{"compound": "CdHg2S3", "space_group": "Cc", "method": "DFT-LDA", "formation energy [eV per atom]": -0.42}
{"compound": "TaCoIrAl5", "space_group": "P1", "method": "OFR2", "remark": "doubtful: it includes the strain energy of another functional's geometry", "energy relative to the Pmm2 order [meV/atom]": 28.38}
{"compound": "As2STe2", "space_group": "R-3m", "method": "r2SCAN+rVV10", "density [g/cm³]": 5.652, "mean distance to the nearest neighbour [Å]": 2.757, "lattice constant a [Å]": 3.906, "lattice constant c [Å]": 29.16, "mean distance from the As site to its 6 nearest neighbours [Å]": 2.761}
{"compound": "Ge3P4", "space_group": "P-43m", "method": "r2SCAN meta-GGA", "lattice constant a [Å]": 5.222, "density [g/cm³]": 3.986, "mean distance to the nearest neighbour [Å]": 2.354}
{"compound": "Ag2Al3", "space_group": "P-3m1", "method": "HSE06 hybrid DFT", "calculated band gap [eV]": 0.00}
{"compound": "Ti2Mg3Al3", "space_group": "Pmmm", "method": "DFT-LDA", "density of states within about 0.2 eV of the Fermi level [states/eV per atom]": 0.495}
{"compound": "Nb6MoPd", "space_group": "Pmmm", "method": "r2SCAN meta-GGA", "density of states within about 0.4 eV of the Fermi level [states/eV per atom]": 0.796, "energy relative to the I4/mmm order [meV/atom]": -25.77}
{"compound": "La2Zr2S7", "space_group": "Fd-3m", "method": "DFT (PBEsol)", "calculated band gap [eV]": 1.28}
{"compound": "Mn3GaVSe8", "space_group": "R3m", "method": "r2SCAN-L", "remark": "doubtful", "density of states within about 0.4 eV of the Fermi level [states/eV per atom]": 0.354, "spin polarisation near the Fermi level [%]": 24.40, "largest spin moment on one atom [μB]": 2.806}
{"compound": "CrFCl2", "space_group": "Immm", "method": "SCAN", "remark": "doubtful", "mean electron effective mass [electron masses]": 1.25}
{"compound": "Cr3IrN", "space_group": "Pm-3m", "method": "DFT (PBEsol)", "lowest optical phonon at the zone centre (negative if imaginary) [cm⁻¹]": -142.3}
{"compound": "AgSmSe2", "space_group": "R-3m", "method": "r2SCAN+SOC", "net magnetic moment [μB per atom]": 1.26}